| crystal | symmetry | theory | ρ_calc [g/cc] | ⟨dNN⟩ [Å] | lattice parameter a [Å] | c-axis length [Å] | mean distance d_avg of the 14 nearest atoms from the Ni site [Å] |
|---|---|---|---|---|---|---|---|
| tetragonal Sc3Ni2Zn | P4/mmm | r²SCAN | 5.322 | 2.751 | 3.201 | 9.672 | 2.933 |